Simulation summary

LaFe2Ge2 (space group I4/mmm) / DFT-PBEsol / modulus of elasticity in shear: 64 GPa / Young's modulus of elasticity: 164 GPa
Cr2VO6 (space group Cm) / r2SCAN+U / maximum on-site magnetic moment: 2.14 μ_B / spontaneous magnetization: 0.67 T / absolute DOS spin polarization at E_F: 100 % / magnetic energy difference ΔE = E_other − E_FM (lowest-energy other order): 8.4 meV per magnetic atom
Ti2Co6NiSi3 (space group P-3m1) / DFT-r2SCAN / volume: 11.3 Å³ per atom
SrWBS5 (space group P-1) / DFT-r2SCAN / E_form: -1.08 eV/atom
BaCl2 (barium chloride) (space group P63/mmc) / r2SCAN+rVV10 / magnetic moment: 0.00 μ_B/atom
Zn (zinc) (space group P6/mmm) / r2SCAN+rVV10 / E_form: 0.14 eV/atom
Zr2Te5 (space group Cmcm) / r2SCAN+rVV10 / ρ: 7.12 g/cm3 / ΔE vs. competing phases: 253 meV per atom / E_coh per atom: 4.17 eV/atom / DOS(E_F): 0.39 per eV per atom
LaTaCuSi (space group Amm2) / DFT-r2SCAN / ρ: 8.42 g/cm3 / ΔE vs. competing phases: 147 meV per atom / E_coh per atom: 5.49 eV/atom / DOS(E_F): 0.63 per eV per atom
YMgCl4 (space group P-3m1) / r2SCAN+rVV10 (remark: the magnetic order is undecided) / magnetic moment: 0.00 μ_B/atom
CsFe(O2)2 (space group I41/a) / r2SCAN+U / ρ: 4.27 g/cm3 / ΔE vs. competing phases: 243 meV per atom
Cs3SrPtBi (space group Pmn21) / r2SCAN+rVV10 / volume: 41.9 Å³ per atom
Sr2Zn2SnN4 (space group R-3m) / DFT-HSE06 / computed E_g (direct): 1.55 eV
BeP2 (space group Pna21) / r2SCAN+rVV10 / E_form: -0.37 eV/atom
Ni2IrO5 (space group C2/c) / r2SCAN+U / maximum on-site magnetic moment: 1.52 μ_B / spontaneous magnetization: 0.29 T / absolute DOS spin polarization at E_F: 7 % / magnetic energy difference ΔE = E_other − E_FM (lowest-energy other order): 18 meV per magnetic atom
NaCa2Se (space group P4/nmm) / DFT-r2SCAN / ρ: 2.26 g/cm3 / E_coh per atom: 3.01 eV/atom / DOS(E_F): 0.414 per eV per atom
Mn2FeGa7N10 (space group P-4m2) / DFT-r2SCAN / volume: 11.3 Å³ per atom